Q: What does r2SCAN ΔSCF on r2SCAN+rVV10 geometries give for a surface Mo atom (bonded to H and 10 Mo; level with the adsorbate-free surface's top heavy atom; one of 3 alike) beside the adsorbed product of the step OH* → O* + H* (earlier: OH is adsorbed alone) on uncovered (110) face of molybdenum (coverage 0.89 per nm²) (remark: the product may have lower forms)?
A: The Mo 3d5/2 binding energy (referenced to the Fermi level, calibrated to one measured line) is 227.67 eV, the binding energy offset of the molybdenum 3d5/2 photoemission peak from the substrate's own peak is -0.22 eV, the Mo 3d5/2 XPS shift due to initial-state effects, measured from the substrate's own peak is -0.04 eV and the Mo 3d5/2 final-state shift vs. the substrate line is -0.18 eV.

Q: What does r2SCAN ΔSCF on r2SCAN+rVV10 geometries give for the bare β-Mo2N (001) surface (remark: its lab check passed, but had no case like this; its calibration, in a metal, may not carry over)?
A: The Mo 3d5/2 XPS peak position in the bulk (interior line, binding energy from the Fermi level, calibrated to one measured peak) is 228.32 eV.